crystal  space group  functional  remark  result
Sc3SbTe2  Immm  r²SCAN+rVV10  -  phonon cut-off frequency ν_max 227 cm-1; average phonon wavenumber 139 cm-1; θD (from mean phonon frequency) 266 K; maximum phonon gap 0 cm-1; vibrational energy at 0 K 25.8 meV atom⁻¹; cV(298 K) 0.280 kJ/(kg K)
Li₃SmSb₂  P3̄m1  DFT (r2SCAN)  may be too low, without LO-TO splitting  phonon cut-off frequency ν_max 402 cm-1
Sr₃CaO₄  Pm3̄m  DFT (r2SCAN)  -  phonon cut-off frequency ν_max 494 cm-1; highest zone-center longitudinal optical phonon frequency 494 cm-1; average phonon wavenumber 231 cm-1; θD (from mean phonon frequency) 443 K; maximum phonon gap 0 cm-1; vibrational energy at 0 K 43.0 meV atom⁻¹
La₄Ge₃  I4̄3d  DFT (r2SCAN)  may be too low, without LO-TO splitting  phonon cut-off frequency ν_max 174 cm-1
orthorhombic Lu₂W₃O₁₂  -  DFT (r2SCAN)  -  phonon cut-off frequency ν_max 1023 cm-1; average phonon wavenumber 364 cm-1; θD (from mean phonon frequency) 699 K; maximum phonon gap 469 cm-1; vibrational energy at 0 K 67.8 meV atom⁻¹; cV(298 K) 0.293 kJ/(kg K)
Na₂HPO₄·H₂O  P1̄  DFT (r2SCAN)  -  phonon cut-off frequency ν_max 3517 cm-1; highest zone-center longitudinal optical phonon frequency 3517 cm-1; average phonon wavenumber 762 cm-1; θD (from mean phonon frequency) 1462 K; maximum phonon gap 1319 cm-1; vibrational energy at 0 K 141.8 meV atom⁻¹
K₃MnH₅  I4/mcm  DFT (r2SCAN)  -  phonon cut-off frequency ν_max 1457 cm-1; highest zone-center longitudinal optical phonon frequency 1452 cm-1; average phonon wavenumber 451 cm-1; θD (from mean phonon frequency) 865 K; maximum phonon gap 641 cm-1; vibrational energy at 0 K 83.9 meV atom⁻¹
Ca3Al2O6  I4/mmm  DFT (r2SCAN)  -  phonon cut-off frequency ν_max 825 cm-1; highest zone-center longitudinal optical phonon frequency 825 cm-1; average phonon wavenumber 377 cm-1; θD (from mean phonon frequency) 724 K; maximum phonon gap 0 cm-1; vibrational energy at 0 K 70.1 meV atom⁻¹
SrPb₂O₂Se  P2₁/m  DFT (r2SCAN)  -  phonon cut-off frequency ν_max 546 cm-1; highest zone-center longitudinal optical phonon frequency 546 cm-1; average phonon wavenumber 186 cm-1; θD (from mean phonon frequency) 357 K; maximum phonon gap 50 cm-1; vibrational energy at 0 K 34.6 meV atom⁻¹
cubic perovskite BaNbO₃  -  DFT (r2SCAN)  may be too low, without LO-TO splitting  phonon cut-off frequency ν_max 679 cm-1
eldfellite-type NaV(SO₄)₂  -  r²SCAN+U  -  phonon cut-off frequency ν_max 1316 cm-1; average phonon wavenumber 494 cm-1; θD (from mean phonon frequency) 948 K; maximum phonon gap 170 cm-1; vibrational energy at 0 K 91.9 meV atom⁻¹; cV(298 K) 0.733 kJ/(kg K)
TaVO₅  P4/n  DFT (r2SCAN)  -  phonon cut-off frequency ν_max 1040 cm-1; highest zone-center longitudinal optical phonon frequency 1028 cm-1; average phonon wavenumber 396 cm-1; θD (from mean phonon frequency) 760 K; maximum phonon gap 172 cm-1; vibrational energy at 0 K 73.7 meV atom⁻¹
grandidierite (MgAl₃SiO₆(BO₃))  -  DFT (r2SCAN)  -  phonon cut-off frequency ν_max 1479 cm-1; highest zone-center longitudinal optical phonon frequency 1479 cm-1; average phonon wavenumber 542 cm-1; θD (from mean phonon frequency) 1040 K; maximum phonon gap 250 cm-1; vibrational energy at 0 K 100.8 meV atom⁻¹
Na4Mn2O5  Fddd  r²SCAN+U  -  phonon cut-off frequency ν_max 646 cm-1; highest zone-center longitudinal optical phonon frequency 642 cm-1; average phonon wavenumber 319 cm-1; θD (from mean phonon frequency) 612 K; maximum phonon gap 0 cm-1; vibrational energy at 0 K 59.4 meV atom⁻¹
KFeH4P4O14  P-1  r²SCAN+U+rVV10  -  phonon cut-off frequency ν_max 3035 cm-1; highest zone-center longitudinal optical phonon frequency 3035 cm-1; average phonon wavenumber 686 cm-1; θD (from mean phonon frequency) 1315 K; maximum phonon gap 1328 cm-1; vibrational energy at 0 K 127.5 meV atom⁻¹
orthorhombic SiP₂  Pnma  r²SCAN+rVV10  -  phonon cut-off frequency ν_max 544 cm-1; average phonon wavenumber 316 cm-1; θD (from mean phonon frequency) 606 K; maximum phonon gap 46 cm-1; vibrational energy at 0 K 58.7 meV atom⁻¹; cV(298 K) 0.671 kJ/(kg K)
yavapaiite (KFe(SO₄)₂)  -  r²SCAN+U  -  phonon cut-off frequency ν_max 1282 cm-1; average phonon wavenumber 482 cm-1; θD (from mean phonon frequency) 925 K; maximum phonon gap 316 cm-1; vibrational energy at 0 K 89.7 meV atom⁻¹; cV(298 K) 0.688 kJ/(kg K)
α-CaAlF₅  -  DFT (r2SCAN)  -  phonon cut-off frequency ν_max 800 cm-1; highest zone-center longitudinal optical phonon frequency 800 cm-1; average phonon wavenumber 324 cm-1; θD (from mean phonon frequency) 622 K; maximum phonon gap 0 cm-1; vibrational energy at 0 K 60.3 meV atom⁻¹
Al2Sn(BO3)2F2  I41/amd  DFT (r2SCAN)  -  phonon cut-off frequency ν_max 1484 cm-1; average phonon wavenumber 529 cm-1; θD (from mean phonon frequency) 1015 K; maximum phonon gap 236 cm-1; vibrational energy at 0 K 98.4 meV atom⁻¹; cV(298 K) 0.621 kJ/(kg K)
perovskite RbVF₃  -  r²SCAN+U  -  phonon cut-off frequency ν_max 520 cm-1; highest zone-center longitudinal optical phonon frequency 520 cm-1; average phonon wavenumber 227 cm-1; θD (from mean phonon frequency) 436 K; maximum phonon gap 58 cm-1; vibrational energy at 0 K 42.3 meV atom⁻¹
MgH₂P₂O₆·4H₂O  P1̄  r²SCAN+rVV10  -  phonon cut-off frequency ν_max 3679 cm-1; highest zone-center longitudinal optical phonon frequency 3679 cm-1; average phonon wavenumber 988 cm-1; θD (from mean phonon frequency) 1894 K; maximum phonon gap 1517 cm-1; vibrational energy at 0 K 183.7 meV atom⁻¹
SrFeIrO₆  P312  r²SCAN+U  -  phonon cut-off frequency ν_max 722 cm-1; highest zone-center longitudinal optical phonon frequency 722 cm-1; average phonon wavenumber 346 cm-1; θD (from mean phonon frequency) 664 K; maximum phonon gap 24 cm-1; vibrational energy at 0 K 64.4 meV atom⁻¹
Cu₂SnO₃  Imm2  DFT (r2SCAN)  has imaginary modes; may be too low, without LO-TO splitting  phonon cut-off frequency ν_max 612 cm-1
Sr3Ag2Fe2O5Se2  I4/mmm  DFT (r2SCAN)  -  phonon cut-off frequency ν_max 775 cm-1; highest zone-center longitudinal optical phonon frequency 775 cm-1; average phonon wavenumber 220 cm-1; θD (from mean phonon frequency) 422 K; maximum phonon gap 135 cm-1; vibrational energy at 0 K 41.0 meV atom⁻¹